Simulation summary

Crystal; Symmetry; Case; Method; Remark; Result
tetragonal MgY3Ag4; P4/mmm; neutral Ag vacancy (V(Ag)), 32-atom cell, from the pure elements; HSE; doubtful: it includes the strain energy of another functional's geometry; formation enthalpy 1.2 eV
PbSe2; I4/mcm; Ir substituting for Pb, 1 in 8; r²SCAN; -; computed energy gap between occupied and unoccupied states 0.000 eV
Sr3Sc4O9; R3; Cd substituting for Sc (site 2 of 4), 1 in 8; r2SCAN+rVV10; -; "net spin magnetic moment per cell 1 μ_B; maximum spin magnetic moment on a single atom 0.170 μ_B"
rhombohedral Sn4Bi2P; R-3m; -; GGA-PBEsol; -; "second-order elastic constant C33 62.64 GPa; second-order elastic constant C44 36.96 GPa; VRH Poisson's ratio 0.311; v_L (polycrystal) 3.141 km/s; polycrystalline shear wave velocity 1.646 km/s; Debye temperature Θ_D from the average sound velocity 180.9 K"
hexagonal Ni7B3; P63mc; neutral Ni vacancy (V(Ni)) (site 3 of 3), 40-atom cell; HSE; -; electronic density of states near the Fermi level (within about 0.4 eV) 0.329 states/eV per atom
hexagonal Ru5Si3; P63/mcm; neutral Ru on the Si site (Ru(Si)), 32-atom cell, Si-rich; PET-MAD-S 1.6 (machine-learned potential); -; formation enthalpy 3.8 eV
rhombohedral PdAu2; R-3m; (11-20) facet, 8.5 Å film; r²SCAN; -; electronic density of states near the Fermi level (within about 0.2 eV) 0.485 states/eV per atom
monoclinic Y3LuSi4; Cm; -; r²SCAN; -; E_form -0.9 eV per atom